At the HSE06 hybrid DFT level, a neutral C vacancy (site 2 of 6) in TiSi2C3 (Cm) (48-atom cell) shows a mean outward shift of the defect site's first shell of neighbours of -0.053 Å and a largest shift of a host atom of 0.400 Å.
According to r2SCAN+rVV10, a Se_W^{×} center (site 2 of 3) in NbW3SSe7 (Pm, no. 6) (simulation box of 24 atoms) has a mean outward shift of the defect site's first shell of neighbours of 0.103 Å and a largest shift of a host atom of 0.180 Å.
At the r2SCAN meta-GGA level, a V_N^{×} center (next to 6 Ti) in Ti3Cr2C2N3 (R-3m, no. 166) (simulation box of 40 atoms) shows a mean outward shift of the defect site's first shell of neighbours of 0.058 Å and a largest shift of a host atom of 0.059 Å.
At the r2SCAN meta-GGA level, a neutral Ca vacancy in CaLaAl2Si2 (P-3m1) (24-atom cell) shows a mean outward shift of the defect site's first shell of neighbours of -0.001 Å and a largest shift of a host atom of 0.059 Å.
According to HSE06 hybrid DFT, a S_Se^{×} center in Y2SSeH2 (P-3m1, no. 164) (simulation box of 54 atoms) has a mean outward shift of the defect site's first shell of neighbours of -0.024 Å and a largest shift of a host atom of 0.040 Å.
According to r2SCAN meta-GGA, a V_Zr^{×} center in SnZr2MoS8 (C2/m, no. 12) (simulation box of 24 atoms) has a mean outward shift of the defect site's first shell of neighbours of 0.032 Å and a largest shift of a host atom of 0.362 Å.
According to r2SCAN meta-GGA, a neutral Sc-on-Ni antisite in MgSc2Ni (P4/mmm) (32-atom cell) has a mean outward shift of the defect site's first shell of neighbours of 0.205 Å and a largest shift of a host atom of 0.266 Å.
According to r2SCAN meta-GGA, a V_Al^{×} center (site 2 of 2) in Fe2GaAl (Pm-3m, no. 221) (simulation box of 32 atoms) has a mean outward shift of the defect site's first shell of neighbours of -0.294 Å and a largest shift of a host atom of 0.298 Å.